Simulation summary

Al6Sr2O11 (001) surface (space group #58), terminated by 2 O (out of AlO4) over Al2O2, from the bulk band edges; r²SCAN; valence band maximum below the vacuum level 6.90 eV